{"compound": "Mg2SeS", "space_group": "P-4m2", "system": "-3% uniaxial strain along [100]", "method": "DFT-HSE06", "me* [mₑ]": 0.25}
{"compound": "C16H10ZnN4O2", "space_group": "P-1", "system": "at 3 GPa", "method": "rVV10", "remark": "doubtful", "me* [mₑ]": 4.46}
{"compound": "Mg4Zn2S3Te3", "space_group": "P3m1", "method": "DFT-HSE06", "me* [mₑ]": 0.22}
{"compound": "S", "space_group": "Cmcm", "system": "at 3 GPa", "method": "r2SCAN+D3(BJ)", "me* [mₑ]": 0.53}